Simulation summary

HSE06 predicts that Sn2Ge2Se2STe (Pm) (remark: doubtful: it includes the strain energy of another functional's geometry) has a mixing energy relative to Sn₂Ge₂Se₃Te and Sn₂Ge₂S₃Te in the Pm structure of -2.420 meV per atom.